DFT results

* InGaAs2, Ga recoil, CuAu-ordered zinc blende structure, bonded to 4 As, 144-atom cell at 0 K, kicked about 3° off [111], 5° from pointing at a bonded neighbour, on a line that passes 0.2 Å from the As atom 2.5 Å ahead, one trajectory after a recoil of 13.1 eV: r2SCAN molecular dynamics time at which the potential energy reaches its maximum 189.4 fs, displacement of the primary knock-on atom from its lattice site at maximum potential energy 0.54 Å, d_min(As–As) reached in the cell 2.13 Å, minimum As–Ga pair separation r_min attained in the simulation box 1.69 Å, minimum As–In pair separation r_min attained in the simulation box 2.43 Å, d_min(Ga–Ga) reached in the cell 2.18 Å